formula & space group & case & functional & remark & result \\
\hline
orthorhombic CaNb$_{2}$O$_{4}$ (calcium niobium oxide) & Pbcm & Va$_\text{O}$, site 4d at 0.49 0.64 0.25, in the growth that favours it most & r2SCAN with HSE06 band edges & - & formation energy at the VBM for charge state 0 1.19 eV; formation energy at the VBM for charge state -1 2.60 eV; formation energy at the VBM for charge state -2 4.55 eV \\
Ta2PdS6 & C2/m & Pd on Ta's site, in the growth that favours it most & r2SCAN+rVV10 with HSE06 band edges & - & formation energy at the VBM for charge state +1 2.38 eV; formation energy at the VBM for charge state 0 1.86 eV; formation energy at the VBM for charge state -1 2.01 eV; formation energy at the VBM for charge state -2 3.00 eV \\
CaCu2S2 & P-3m1 & P on S's site, in the growth that favours it most & r2SCAN with HSE06 band edges & - & formation energy at the VBM for charge state 0 1.94 eV; formation energy at the VBM for charge state -1 2.12 eV \\
orthorhombic magnesium silicon nitride & - & N$_\text{Si}$, in the growth that favours it most & r2SCAN with HSE06 band edges & - & formation energy at the VBM for charge state +1 6.28 eV; formation energy at the VBM for charge state 0 8.12 eV; formation energy at the VBM for charge state -1 10.98 eV; formation energy at the VBM for charge state -2 14.96 eV; formation energy at the VBM for charge state -3 19.98 eV \\
Sr2YAg5S6 & C2/m & Mg on Y's site, in the growth that favours it most & r2SCAN with HSE06 band edges & - & formation energy at the VBM for charge state +1 2.04 eV; formation energy at the VBM for charge state 0 1.29 eV; formation energy at the VBM for charge state -1 1.35 eV \\
monoclinic Hg$_{3}$TeS$_{2}$ & Cc & Va$_\text{S}$, site 4a at 0.39 0.26 0.64, in the growth that favours it most & r2SCAN+rVV10 with HSE06 band edges & further charges may be stable & formation energy at the VBM for charge state +2 -0.05 eV; formation energy at the VBM for charge state +1 0.07 eV; formation energy at the VBM for charge state 0 0.19 eV \\
orthorhombic Y$_{2}$TeSe$_{2}$ & Immm & N$_\text{Se}$, in the growth that favours it most & r2SCAN+rVV10 with HSE06 band edges & further charges may be stable & formation energy at the VBM for charge state +1 2.73 eV; formation energy at the VBM for charge state 0 1.84 eV; formation energy at the VBM for charge state -1 2.19 eV \\
1T-stannic selenide & P-3m1 & As$_\text{Se}$, in the growth that favours it most & r2SCAN+rVV10 with HSE06 band edges & - & formation energy at the VBM for charge state +3 -1.00 eV; formation energy at the VBM for charge state +2 0.04 eV; formation energy at the VBM for charge state +1 0.49 eV; formation energy at the VBM for charge state 0 1.44 eV; formation energy at the VBM for charge state -1 2.10 eV \\